Calculated properties

Within DFT-r2SCAN, HfNb<sub>2</sub>Al (P2<sub>1</sub>/m, No. 11) is found to have a V<sub>zz</sub>(Hf) of 18.0 ×10²¹ V/m², an electric field gradient asymmetry η at the hafnium nucleus of 0.30, an absolute value of the nuclear quadrupole coupling constant of hafnium of 1468 MHz, a highest pure quadrupole resonance frequency of hafnium of 312 MHz, a V<sub>zz</sub>(Al) of 2.18 ×10²¹ V/m² and an electric field gradient asymmetry η at the aluminum nucleus of 0.16. Within DFT-r2SCAN, VMoB (Pnma) is found to have a V<sub>zz</sub>(V) of -0.91 ×10²¹ V/m², an electric field gradient asymmetry η at the vanadium nucleus of 0.29, an absolute value of the nuclear quadrupole coupling constant of vanadium of 1.15 MHz, a highest pure quadrupole resonance frequency of vanadium of 0.244 MHz, a V<sub>zz</sub>(Mo) of 2.40 ×10²¹ V/m² and an electric field gradient asymmetry η at the molybdenum nucleus of 0.74.